Calculated properties

| crystal | system | theory | remark | initial-state O 1s core-level binding energy shift relative to the O average in the defect-free film [eV] | ΔEB(O 1s, initial state) with respect to the same site in the defect-free cell [eV] |
|---|---|---|---|---|---|
| a-InGaZnO₄ (cooling rate 270 K/ps) | O atom (bonded to 1 In, 1 Ga and 2 Zn; 3.06 Å from the defect) at an O vacancy holding one H (charge +1; as H on metal; the missing O was bonded to 1 In and 2 Zn; nearest metals Zn at 1.8 Å, In at 2.2 Å, Zn at 2.3 Å, In at 2.8 Å and Ga at 3.1 Å) | DFT (r2SCAN) | not checked against measurements; a learned potential made the glass; includes a lasting rearrangement of the glass; without the cell's charged background, about 0.2 eV higher per unit of positive charge; with the core hole its sign may differ | 0.49 | 0.15 |